DFT results

AuSn (space group No. 187) by PET-OMat-S (machine-learned potential) (remark: without LO-TO splitting) -> top zone-centre optical mode 108 cm⁻¹
TiPdPtIn (space group No. 216) by AM05 -> electronic density of states near the Fermi level (within about 0.2 eV) 0.807 states/eV per atom, average electron speed at the Fermi level 3.048 10⁵ m/s
Nb6CN2 (space group P312) by r2SCAN meta-GGA -> mean atomic volume 14 Å³/atom
AlIn2P3 (space group P6322) by DFT (PBEsol) (remark: doubtful: the cell and its end members may not have kept one structure) -> excess enthalpy over a mechanical mixture of P63/mmc AlP and P63/mmc InP 68.12 meV atom⁻¹
β-magnesium silicide, +1% biaxial strain in the (001) plane by mBJ -> theoretical min. direct gap 2.223 eV [expt.: unstrained Mg2Si (Fm-3m): smallest direct gap = 2.17 eV]
SrCaBi4O8 (space group No. 8), -1.2% biaxial strain in the (100) plane by r2SCAN+D3(BJ) -> a-axis length 19.26 angstrom, unit cell dimension b 4.233 angstrom, cell parameter along the c axis 5.889 angstrom, mass per unit volume 7.568 g cm⁻³, average distance from each atom to its closest neighbor 2.118 angstrom, shortest O–neighbor distance in the first coordination shell 2.008 angstrom
CsNaSn2Cl6 (space group No. 146) by DFT (PBEsol) -> softest optical mode frequency at q = 0 (negative if unstable) 40.44 cm⁻¹, direction-averaged optical dielectric constant 4.034, polarization-averaged long-wavelength refractive index 2.009, extraordinary minus ordinary refractive index -0.009
BaAgSi3 (space group No. 107) by AM05 -> electronic density of states near the Fermi level (within about 0.2 eV) 0.230 states/eV per atom
In2LuAlSe5S (space group No. 1) by MACE-MPA-0+D3(BJ) (machine-learned potential) -> formation enthalpy -0.9 eV per atom
SnGe2Si7 (space group R3m) by HISS+SOC -> theoretical min. direct gap 1.042 eV
Y4CuZn2Al (space group R-3m) by DFT (PBEsol) (remark: without LO-TO splitting) -> top zone-centre optical mode 249 cm⁻¹
TiNb2CN2 (space group No. 107) by r2SCAN meta-GGA -> electronic density of states near the Fermi level (within about 0.2 eV) 0.365 states/eV per atom, direction-averaged ωp 7.159 eV, in-plane Drude plasma frequency 8.540 eV, ħω_p,c 2.813 eV, directionally averaged resistivity–mean free path product 7.478 10⁻¹⁶ Ω m², (ρλ)_ab 5.400 10⁻¹⁶ Ω m²